Simulation summary

We ran GGA-PBEsol on a Ga(In) center in InAl₂As₃ (Cc, #9) (1/8 substitution) and found that its substitution energy is -0.18 eV.

When a N(O) center (site 2 of 3) in Bi₃GaO₆ (P2₁/c, #14) (1/24 substitution) is calculated with r²SCAN (remark: doubtful: it includes the strain energy of another functional's geometry), the substitution energy is 4.20 eV.

We ran HSE on In substituting for Ag in Ba4Rh2Ag (I-42d) (1 in 4) (remark: doubtful) and found that its substitution energy is 0.28 eV.

When a Mo(Ti) center in TiNb₂Al₂ (P4/mbm, #127) (1/6 substitution) is calculated with HSE, the substitution energy is 0.38 eV.